With r²SCAN with a full core hole, we obtain for an O atom (neighbours Ga at 1.79 Å (which has 4 O), Zn at 1.90 Å (4 O), Zn at 1.92 Å (4 O)) in amorphous InGaZnO$_4$ with a low mass density of 4.75 g cm⁻³ (pristine structure from quench run 4, 1 eV line broadening, absolute energy scale set by the measured peak of ZnO) (remark: such values missed their lab check; a learned potential made the glass) a X-ray absorption onset E$_{onset}$ at the O K edge (0.25 Mb criterion) of 532.09 eV, an O K-edge XAS centroid (528–548 eV) of 538.84 eV, a 1st peak energy in O K-XANES (of 3 peaks) of 534.6 eV, an E$_{peak}$ (O K-edge XAS, 2nd of 3 peaks) of 536.0 eV and an oxygen K-edge NEXAFS peak position (3rd peak out of 3) of 541.1 eV.